Calculated properties

When an O atom (neighbours Ga at 1.82 Å (which has 4 O), In at 2.12 Å (6 O), Zn at 2.14 Å (5 O); 3.02 Å from the defect) at an O vacancy holding one H (charge +1; as H on metal; the missing O was bonded to 2 In and 1 Ga; nearest metals In at 2.1 Å, In at 2.1 Å, Ga at 2.8 Å, Zn at 3.7 Å and Ga at 3.9 Å) in amorphous mixed oxide of indium, gallium and zinc in the atomic proportions 2:1:1 is calculated with LAK on r2SCAN geometries (remark: such values missed their lab check; a learned potential made the glass; includes a lasting rearrangement of the glass), the oxygen-17 quadrupolar coupling C_Q is -4.16 MHz and the quadrupolar asymmetry parameter ηQ is 0.56.
When gas-phase CrO2I2 fragmenting into CrO2I and atomic iodine is calculated with r2SCAN-D4//ωB97X-D3(BJ) (remark: not checked against measurements; the double hybrid and the other functionals disagree), the dissociation energy at 0 K is 2.21 eV.
When the fourth transition state in the aqueous cleavage of the Sn-O bond of Sn(CH3)(OH)2-OSn(OH)2CH3 (a cluster model of a tin-oxo resist) by HF2⁻ (3 further explicit waters, etchant at 1 mol/L, a path on which the metal first binds the new group; at this point: Sn-O breaks) is calculated with ωB97M-V/SMD//B3LYP-D4, the Wiberg bond order (WBO) of the tin–oxygen bond to the leaving group is 0.10, the intrinsic atomic orbital (IAO) charge on the Sn center is 1.88 e and the leaving-oxygen IAO charge is -0.91 e.
We ran r2SCAN-D4/SMD//B3LYP-D4 on splitting of Si(CH3)(OH)2–OSi(OH)3 (a cluster mimicking low-k organosilica) at the Si–O bond by H3PO4 under aqueous conditions (1 M etchant, 3 more waters treated explicitly, associative channel) (remark: this method missed its lab check; the change with temperature is unreliable) and found that its log10 of the Eyring rate constant per bond (s⁻¹) at 80 °C and 1 M etchant is -0.1 and its log10 of the Eyring rate constant per bond (s⁻¹) at 160 °C and 1 M etchant is 0.1.
We ran ωB97X-D3(BJ) on gaseous Ge(NHMe)(NEtMe)⁺ (doublet, cation of: (ethylmethylamido)(methylamido)germanium) and found that its E_ZPE is 4.468 eV.
When AlMeCl2 adsorbed on bare Cu(111) (molecular adsorption, coverage 1.14 nm⁻²) is calculated with r2SCAN+rVV10, the d_min(Al_ads-Cu_surf) is 2.48 Å, the d_min(Cl_ads-Cu_surf) is 2.46 Å, the maximum change in Al–Cl bond length upon adsorption is 0.146 Å, the maximum change in Al–C bond length upon adsorption is 0.022 Å and the maximum change in C–H bond length upon adsorption is 0.002 Å.
When the gas-phase reaction GeMe2(NMe2)2 → GeMe2(NMe2) + NMe2 is calculated with a collision-limit estimate on PBE0-D3(BJ) (remark: not checked against measurements), the upper-limit estimate of log10(k∞ / s⁻¹) at T = 200 °C is -11.7, the upper-limit estimate of log10(k∞ / s⁻¹) at T = 300 °C is -6.1 and the upper-limit estimate of log10(k∞ / s⁻¹) at T = 400 °C is -2.2.
When the hydrolytic cleavage of the Si-Si bond of Si(OH)3-SiH3 in liquid water (cluster model for Si) (1 further explicit water, in pure water, associative path) is calculated with ωB97M-V/C-PCM//B3LYP-D4 (remark: this method missed its lab check), the reactant-complex free energy at 25 °C, referenced to the free reactants is 10.7 kJ mol⁻¹, the Gibbs free energy of the first intermediate (adduct) relative to the separated reactants at 25 °C is 66.8 kJ mol⁻¹, the relative Gibbs free energy of transition state 2 at 25 °C (Si–Si bond cleavage and H transfer, separated reactants taken as zero) is 123.6 kJ mol⁻¹, the Gibbs free energy change at 25 °C from the separated reactants to the second intermediate, with the bond broken and a new group bonded to the central atom is 111.2 kJ mol⁻¹, the ΔG‡ of TS3 (step with 2 H transfers) with respect to the separated reactants at 25 °C is 120.7 kJ mol⁻¹ and the ΔGPC relative to isolated reactants (T = 25 °C) is -99.0 kJ mol⁻¹.
When gaseous AlHBr (name: bromohydridoaluminium) is calculated with ωB97X-D3(BJ), the charge on the Al atom from Hirshfeld population analysis (HPA) is 0.34 e, the charge on the H atom from Hirshfeld population analysis (HPA) is -0.14 e, the charge on the Br atom from Hirshfeld population analysis (HPA) is -0.20 e, the Hirshfeld spin population ρ_spin(Al) is 0.78, the Hirshfeld spin population ρ_spin(H) is 0.12 and the Hirshfeld spin population ρ_spin(Br) is 0.10.
When the first transition state in the aqueous oxidation of the Si-Si bond of SiF-Si under the dimer of a nine-atom cage cut from Si(100) and capped with H (a cluster model of silicon) by peracetic acid (3 further explicit waters, etchant at 1 mol/L, multistep oxidation; at this point: Si-O forms and H transfer) is calculated with B3LYP-D4/C-PCM, the d(Si–Si) for the bond to the leaving group is 2.358 Å, the abs(ν_imag) is 137 1/cm, the forming Si–O bond distance is 2.204 Å and the angle of the bond being formed to the leaving-group bond is 87 °.
When a surface Hf atom (bonded to 4 F and 4 O; 2.2 Å below the adsorbate-free surface's top heavy atom) beside intact adsorbed Mo(CO)6 on surface-fluorinated (-111)-oriented monoclinic HfO2 (fluorine areal density 18.3 nm⁻²) (adsorbate coverage of 0.76 per nm²) is calculated with r2SCAN ΔSCF on r2SCAN+rVV10 geometries (remark: its lab check passed, but had no case like this; the surface is metastable, as it has a lower form; its calibration, in a metal, may not carry over; a bond of the surface opens; less sure, as electrons probably drifted into a level that the hole pulls down; less sure for a transition metal in a compound), the Hf 4f7/2 core-level binding energy (CLBE, from the surface's pre-adsorption vacuum level, aligned to one measured peak) is 24.78 eV.
We ran r2SCAN+rVV10 on AsH2(tBu) adsorbed on hydroxylated α-Al2O3(0001), with 15.3 bridging OH per nm² (molecular adsorption, coverage 0.73 nm⁻²) and found that its smallest interatomic distance between non-bonded adsorbate As and surface H atoms is 2.76 Å.
When the reaction ZrH4* → Zr vacancy + ZrH4(g) at a top Zr atom (originally bonded to already come out onto the surface, 6.4 Å from its site, and has 6 F) on fluorinated monoclinic ZrO2(-111), with 18.0 F per nm² (in a rebuilt form of the surface, 1.33 nm² cell) is calculated with ωB97M-V//r2SCAN+rVV10 (remark: not checked against measurements; includes a rearrangement of the surface; the surface has many rebuilt forms, and lower ones may exist; the surface is metastable, as it has a lower form), the E_des of the etch product is 4.10 eV.
When a complex of a substitutional Al dopant and a C interstitial (Al_Si–C_i) in silicon-I (charge 0, spin 1/2, about C2v symmetry, nucleus: Si with 1 C at 1.82 Å and 3 Si at 2.33 to 2.46 Å, 1.82 Å from the atom with the most spin, mean of 2 alike) is calculated with DD-PBE0 on HSE06 geometries, the N↑ − N↓ in the atom's Voronoi cell is 0.017 electrons.
When a Zn atom (bonded to 2 C, and to O and Zn of the surface) of intact adsorbed ZnMe2 on bare, unpassivated amorphous InGaZnO4 (adsorbate coverage of 0.86 per nm²) is calculated with HSE06 ΔSCF on r2SCAN+rVV10 geometries (remark: its lab check passed, but had no case like this; one small patch, and a learned potential made the glass; its calibration, in a metal, may not carry over; at best metastable, as a reacted form is lower), the Zn 2p3/2 core-level binding energy (CLBE, from the surface's pre-adsorption vacuum level, aligned to one measured peak) is 1028.13 eV.
We ran LAK on r2SCAN geometries on an In atom (bonded to 6 O; 3.99 Å from the defect) at an O vacancy holding one H (charge +1; as H on metal; the missing O was bonded to 4 In; nearest metals In at 1.8 Å, In at 2.6 Å, In at 2.6 Å, In at 3.6 Å and In at 3.6 Å) in amorphous In2O3 (remark: such values missed their lab check, which had only other elements; a learned potential made the glass; includes a lasting rearrangement of the glass) and found that its ¹¹⁵In quadrupolar coupling constant C_Q is 120 MHz.